Within DFT-HSE06, orthorhombic Rb2PtP2 (Cmcm, #63) is found to have a calculated smallest direct gap of 1.739 eV.